gaseous YCp, name: (cyclopentadienyl)yttrium by ωB97M-V//ωB97X-D3(BJ) (remark: not checked against measurements; a ground state's spin is unsure) => IE_v 5.60 eV, adiabatic IE 5.55 eV, EA (vertical) 0.25 eV, adiabatic electron affinity 0.32 eV